Computed values

Within ωB97X-D3(BJ), the reactant complex of the gas-phase ligand exchange Ir(Me-amd)(CO)2 + SiH2Cl2 → IrCl(CO)2 + SiH2ClN(C(CH3)(NCH3))(CH3) (singlet; Me-amd: N,N'-dimethylacetamidinate) is found to have an entropy at 298 K and 1 bar relative to the separated reactants of -168.7 J/(mol K) and a total Hirshfeld charge on the first reactant's atoms of 0.08 e.
Within HSE06 hybrid DFT, an Al vacancy near the interface of pseudomorphic Al0.5Ga0.5N on GaN(0001) (3.5 Å into the Al0.5Ga0.5N from interface 2, the N face, (000-1), of GaN against Al0.5Ga0.5N, at a site bonded to 4 N) (remark: one site in one model; a metastable level; the defect moves or rebonds away from this site; not converged with the cell's size; this method missed its lab check) is found to have a transition level above valence band of GaN (+3/+2) of 0.92 eV, a transition level below conduction band of GaN (+3/+2) of 2.29 eV, a transition level above valence band of Al0.5Ga0.5N (+3/+2) of 1.34 eV and a transition level below conduction band of Al0.5Ga0.5N (+3/+2) of 2.81 eV.